Computed values

scheelite YLF by WC -> ΔH$_f$ -3.9 eV/atom
Al$_8$GaScN$_{10}$ [C2/m] by PET-OMat-S (machine-learned potential) -> ΔH$_f$ -1.2 eV/atom
GaInCu$_2$Pt$_4$ [I4/mmm] by r2SCAN -> ΔH$_f$ -0.4 eV/atom
Be2Hf [P6/mmm] by PBEsol -> ΔH$_f$ -0.2 eV/atom
Ti4MoWCr6 [I4/mmm] by BEEF-vdW -> ΔH$_f$ 0.0 eV/atom
Sn2Se3 [R-3m], sheet, 1 layer by PBEsol+D3(BJ) -> ΔH$_f$ -0.3 eV/atom
ordered Ba$_{0.5}$Ca$_{0.5}$As [P-6m2] by r2SCAN -> ΔH$_f$ -1.3 eV/atom
HgTl$_2$Se$_2$ [Pbam] by r2SCAN -> ΔH$_f$ -0.4 eV/atom